Calculated properties

* gaseous Cd(OH)⁺, singlet, cation of: hydroxocadmium: ωB97X-D3(BJ) Cd-O distance 1.949 Å
* gaseous CdO⁻, doublet, anion of: cadmium monoxide: ωB97X-D3(BJ) Cd-O distance 2.032 Å